Computed values

LDA predicts that the palladium germanide Pd<sub>2</sub>Ge in P6<sub>3</sub>/mmc, hexagonal (remark: doubtful: it includes the strain energy of another functional's geometry) has a formation enthalpy of -0.41 eV/atom.

MACE-MPA-0 (machine-learned potential) gives the hafnium palladium platinum germanide Hf<sub>2</sub>PdPtGe<sub>2</sub> in Pmc2<sub>1</sub>, orthorhombic a formation enthalpy of -0.88 eV/atom.

RPA@r²SCAN gives intermetallic Au<sub>3</sub>Sn in Fm-3m, cubic (remark: doubtful: it includes the strain energy of another functional's geometry) a formation enthalpy of 0.01 eV/atom.

PBEsol gives the lithium niobium vanadium sulfide Li<sub>2</sub>NbVS<sub>4</sub> in P-6m2, hexagonal a formation enthalpy of -1.34 eV/atom.

SevenNet-0 (machine-learned potential) predicts that intermetallic ZrPdPtTl in F-43m, cubic has a formation enthalpy of -0.55 eV/atom.

PBEsol predicts that Cd<sub>7</sub>O<sub>3</sub>Te<sub>4</sub> in R3m, rhombohedral has a formation enthalpy of -0.43 eV/atom.

r²SCAN predicts that the iron manganese sulfide FeMnS<sub>3</sub> in P2<sub>1</sub>/m, monoclinic (remark: doubtful: it includes the strain energy of another functional's geometry) has a formation enthalpy of -0.55 eV/atom.

TM predicts that Rh<sub>2</sub>La<sub>2</sub>MgLiSi<sub>4</sub> in C222, orthorhombic (remark: doubtful: it includes the strain energy of another functional's geometry) has a formation enthalpy of -0.77 eV/atom.

MACE-MPA-0 (machine-learned potential) predicts that intermetallic Mn<sub>2</sub>Fe<sub>2</sub>Pt<sub>3</sub> in Imm2, orthorhombic has a formation enthalpy of -0.07 eV/atom.

MS2 gives GePb<sub>8</sub>C in R3m, rhombohedral (remark: doubtful: it includes the strain energy of another functional's geometry) a formation enthalpy of 0.69 eV/atom.

r²SCAN+rVV10 gives NTe in Cmcm, orthorhombic (initialized in the P21/c phase) (remark: doubtful: two programs disagree under rev-vdW-DF2) a formation enthalpy of 0.81 eV/atom.

HSE06 predicts that CdTl<sub>2</sub>GeO<sub>4</sub> in I-4, tetragonal (remark: doubtful: it relaxed to a cell whose proportions differ from the given one's by over 8%) has a formation enthalpy of -1.17 eV/atom.